## BaMnSe2 [P21/c], at 300 K
r²SCAN+rVV10 results
lattice contribution to the thermal conductivity along a within one grain of size 100 nm: 1.2 W/(m·K)
intragrain lattice thermal conductivity along b for a grain size of 100 nm: 1.5 W/(m·K)
c-axis lattice thermal conductivity of a single 100 nm grain: 1.2 W/(m·K)

## HgAs2O6 [P-31m], at 300 K
r2SCAN meta-GGA results
lattice contribution to the thermal conductivity along a within one grain of size 100 nm: 9.1 W/(m·K)
intragrain lattice thermal conductivity along b for a grain size of 100 nm: 9.1 W/(m·K)
c-axis lattice thermal conductivity of a single 100 nm grain: 2.6 W/(m·K)